We ran r²SCAN on HfNiAl (P-62m) (-1.2% uniaxial strain along [1-100]) and found that its average transverse strain is 0.505 %. When tetragonal Cs₂CuAuCl₆ (I4/mmm) is calculated with GAM, the wavenumber of the lowest-lying optical phonon at the Brillouin zone centre (negative if imaginary) is 39.52 cm-1. When trigonal Mn₂N (P-31m) is calculated with PBEsol, the volume is 9 Å³/atom. Measurements on TaB2 (hexagonal, P6/mmm) find a formation enthalpy of -209.3 kJ/mol, or -0.7231 eV/atom. We ran RPA@r²SCAN on rhombohedral TaB₂ (R-3m) and found that its ΔEf is -0.7 eV per atom.